First-principles data

Formula  Space group  System  Theory  V/N [Å³/atom]
U3RuRh2Sn3  P-6  +0.5% biaxial strain in the (0001) plane  DFT-r2SCAN  21.3
NiCu6  C2/m  +1.5% uniaxial strain along [010]  DFT-r2SCAN  11.3